ZrVNbN3 [P3m1] / vdW-DF3-opt1 / heat of formation -1.47 eV per atom
Na2NbO6Ta [Imm2] / MS0 (remark: doubtful: it includes the strain energy of another functional's geometry) / heat of formation -2.72 eV per atom
Ge2Te3 [P-31m] / rVV10 / heat of formation -0.03 eV per atom
CuGaSSe [Cc] / DFT-LDA / heat of formation -0.57 eV per atom
CsRbAg2BrCl3 [Cm] / MS1 / heat of formation -1.25 eV per atom
B4GaN4Sb [Imm2] / DFT-LDA / heat of formation -0.46 eV per atom
Nb4Co4Ga2BiSb [I-4] / DFT (PBEsol) / heat of formation -0.33 eV per atom
CrO8Sn2Ti [Immm] / DFT (PBEsol) / heat of formation -2.07 eV per atom
N3O4Si2Y3 [I-4m2] / r2SCAN+D3(BJ)-ATM (remark: doubtful: it includes the strain energy of another functional's geometry) / heat of formation -2.56 eV per atom
BrSbTe [P3m1] / HSE06+D3(BJ) / heat of formation -0.45 eV per atom
Ge3S2Se2Te2 [P3m1] / HSE06 hybrid DFT (remark: doubtful: it includes the strain energy of another functional's geometry) / heat of formation -0.01 eV per atom
BeNaP [P4/nmm] / DFT (PBEsol) / heat of formation -0.45 eV per atom
HfLiRhSi [F-43m] / PET-MAD-S 1.6 (machine-learned potential) / heat of formation -0.71 eV per atom
CdPb3S3Se [R3m] / r2SCAN meta-GGA / heat of formation -0.68 eV per atom
GaMgPt2 [I4/mmm] / HSE06 hybrid DFT / heat of formation -0.91 eV per atom
CrMoN [P4/nmm] / SCAN / heat of formation -0.34 eV per atom
CaPbCdO2ICl [Cm] / DFT-LDA (remark: doubtful: it includes the strain energy of another functional's geometry) / heat of formation -1.78 eV per atom
Mg3HgO4 [Pmmm] / r2SCAN meta-GGA / heat of formation -2.19 eV per atom
Br6SeTl2 [I4/m] / DFT (PBEsol) / heat of formation -0.62 eV per atom
Al2In2PSb3 [Pmm2] / r2SCAN+D4 / heat of formation -0.27 eV per atom
F6FrOs [R-3m] / HSE06 hybrid DFT / heat of formation -2.30 eV per atom
In2N3Sc [P-3m1] / r2SCAN+rVV10 / heat of formation -0.78 eV per atom
GaAlSb2S6 [R3m] / HSE06+D3(BJ) / heat of formation -0.64 eV per atom
Br3IMo2O2 [P1] / r2SCAN meta-GGA (remark: doubtful: it includes the strain energy of another functional's geometry) / heat of formation -1.21 eV per atom